{"compound": "Li-Ba-Bi compound LiBaBi", "space_group": "P4/nmm, tetragonal", "system": "neutral V_Li, 24-atom cell", "method": "DFT (r2SCAN)", "mean outward shift of the defect site's first shell of neighbours [Å]": 0.047, "largest shift of a host atom [Å]": 0.182}
{"compound": "La2PdCu3Al4", "space_group": "P-4m2", "system": "neutral La-on-Pd antisite, 40-atom cell", "method": "hybrid DFT (HSE06)", "density of states within about 0.4 eV of the Fermi level [states/eV per atom]": 0.478}
{"compound": "V-Mo-Ir compound V6Mo5Ir", "space_group": "Immm, orthorhombic", "system": "neutral Ir_Mo (site 2 of 3), 24-atom cell, from the pure elements", "method": "DFT-PBEsol", "defect formation energy [eV]": -1.0}
{"compound": "V3S4", "space_group": "P63/m", "system": "F substituting for S (6-fold site), 1 in 16", "method": "r²SCAN+D3(BJ)", "density of states within about 0.4 eV of the Fermi level [states/eV per atom]": 0.490}
{"compound": "TaNbAs2Se2", "space_group": "C2/c", "method": "DFT-PBEsol", "density of states within about 0.4 eV of the Fermi level [states/eV per atom]": 0.615, "highest zone-centre vibration of the computed cell [cm⁻¹]": 287.3}
{"compound": "Cl5Cs2GeI", "space_group": "I4mm, tetragonal", "method": "PET-OMat-S (machine-learned potential)", "bulk modulus [GPa]": 8}
{"compound": "NbSe2", "space_group": "P63/mmc", "system": "Hf substituting for Nb (site 1 of 2), 1 in 12", "method": "r²SCAN+D3(BJ)", "substitution energy [eV]": -1.3}
{"compound": "vanadium telluride V3Te2", "space_group": "Fmmm, orthorhombic", "method": "r²SCAN+rVV10", "density of states within about 0.4 eV of the Fermi level [states/eV per atom]": 0.684}
{"compound": "barium strontium gallium oxide BaSrGa4O8", "space_group": "Imm2, orthorhombic", "system": "neutral V_Ga, 28-atom cell, from the pure elements", "method": "DFT-PBEsol", "defect formation energy [eV]": 9.7}
{"compound": "Sc2FePt", "space_group": "P4/mmm", "method": "PET-OMat-S (machine-learned potential)", "remark": "without LO-TO splitting", "top optical phonon [cm-1]": 319}
{"compound": "L12 NbRu3", "system": "Pb_Nb, 1 in 8", "method": "PBEsol+DMFT", "largest lasting moment of a d shell in the paramagnet [μB]": 0.157, "largest instantaneous moment of a d shell [μB]": 1.705}
{"compound": "As3In6P2Sb", "space_group": "P1, triclinic", "system": "neutral Sb_As (site 1 of 3), 24-atom cell, from the pure elements", "method": "DFT (LDA)", "remark": "doubtful: it includes the strain energy of another functional's geometry", "defect formation energy [eV]": 0.3}
{"compound": "Ni4ZnO5", "space_group": "Immm", "system": "(001) surface, 7.3 Å film", "method": "DFT (r2SCAN)", "remark": "not the ground state", "work function [eV]": 4.3}
{"compound": "O4Sc4Se4Ti", "space_group": "C2/m, monoclinic", "system": "(100)-oriented surface, 6.6 Å film", "method": "hybrid DFT (HSE06)", "remark": "doubtful: it includes the strain energy of another functional's geometry", "surface energy [J/m2]": 0.9}
{"compound": "Li8O16Se3Te", "space_group": "P2, monoclinic", "method": "DFT-PBEsol", "density [g/cm³]": 3.988, "mean distance to the nearest neighbour [Å]": 1.842, "lattice constant a [Å]": 5.917, "lattice constant b [Å]": 5.930, "lattice constant c [Å]": 8.023, "β of the conventional cell [°]": 90.59}
{"compound": "terbium silver silicide TbAg2Si2", "space_group": "I4/mmm, tetragonal", "system": "(100)-oriented surface, 4.1 Å film", "method": "PBEsol+SOC", "calculated band gap [eV]": 0.0}
{"compound": "GeHf2SiTi", "space_group": "Pmc2_1, orthorhombic", "method": "DFT-PBEsol", "longitudinal speed of sound in a polycrystal [km/s]": 5.376, "transverse speed of sound in a polycrystal [km/s]": 3.198, "elastic Debye temperature [K]": 408.7}
{"compound": "Nb-Au compound Nb8Au", "space_group": "I4/mmm, tetragonal", "system": "(100)-oriented surface, 4.8 Å film", "method": "r²SCAN+SOC", "work function [eV]": 3.6}
{"compound": "cobalt aluminum silicide Co2AlSi2", "space_group": "P-3m1, trigonal", "system": "Mo_Al, 1 in 6", "method": "hybrid DFT (HSE06)", "density of states within about 0.4 eV of the Fermi level [states/eV per atom]": 0.174}
{"compound": "blue gold (AuIn2)", "system": "Ge_Au, 1 in 8", "method": "MACE-MPA-0 (machine-learned potential)", "substitution energy [eV]": 1.0}
{"compound": "Ti-Pd compound TiPd2", "system": "(001)-cut slab, about 9 Å thick, with Pt for the outermost Pd", "method": "DFT-PBEsol", "calculated band gap [eV]": 0.0}
{"compound": "In3GaAl2N6", "space_group": "C2", "system": "(100) surface, 14.9 Å film", "method": "DFT (r2SCAN)", "calculated smallest direct gap [eV]": 1.271}
{"compound": "VNiGa", "space_group": "I4mm", "method": "DFT-PBEsol", "volume [Å³/atom]": 12}
{"compound": "yttrium bismuth oxide YBiO4", "space_group": "I4_1/amd, tetragonal", "method": "hybrid DFT (HSE06)", "volume [Å³/atom]": 15}